{"formula": "SrMg2Bi2", "sg": "P-3m1", "xc": "Boltzmann equation in r2SCAN+rVV10", "Wigner coherence term as a fraction of the total lattice thermal conductivity at 300 K (r2SCAN, Boltzmann transport) [%]": 0.74, "lattice thermal conductivity anisotropy κ_max/κ_min at 300 K (dispersion-corrected r2SCAN)": 1.02, "smallest principal value of the lattice thermal conductivity tensor at 300 K from r²SCAN with van der Waals interactions [W/m·K]": 5.58, "mode-averaged phonon linewidth normalized by frequency at 300 K in r2SCAN with van der Waals corrections [%]": 0.9, "orientation-averaged phonon thermal conductivity at 300 K from r²SCAN Boltzmann transport calculations [W/m·K]": 5.67}
{"formula": "MgGa2GeN4", "sg": "I-42m", "xc": "Boltzmann equation in r2SCAN+rVV10", "Wigner coherence term as a fraction of the total lattice thermal conductivity at 300 K (r2SCAN, Boltzmann transport) [%]": 0.12, "lattice thermal conductivity anisotropy ratio κ_max/κ_min at 300 K (BTE, r2SCAN)": 1.01, "minimum principal component of κph(300 K) from the BTE at the r²SCAN level [W/m·K]": 91.58, "r2SCAN Boltzmann-equation mean phonon linewidth relative to frequency at 300 K [%]": 0.40, "orientation-averaged phonon thermal conductivity at 300 K from r²SCAN Boltzmann transport calculations [W/m·K]": 91.94, "direction-averaged lattice thermal conductivity κL for 20 nm grains at 300 K from dispersion-corrected r2SCAN [W/m·K]": 10.67}